{"compound": "Heusler LiAg2In", "method": "r²SCAN + spin-orbit coupling + Boltzmann transport", "remark": "the same calculation in r2SCAN missed its lab check", "electron mean free path at 295 K, as ρλ over the phonon-limited resistivity [nm]": 12.7, "current-weighted electron mean free path at 295 K [nm]": 13.3}